First-principles data

formula & space group & functional & real refractive index (193 nm) & Im(ñ) at 193 nm & directionally averaged long-wavelength refractive index & refractive index difference n$_{e}$ − n$_{o}$ \\
\hline
CuLi$_2$RbSe$_2$ & I4mm, No. 107 & PBEsol & 1.555 & 1.556 & 2.126 & 0.283 \\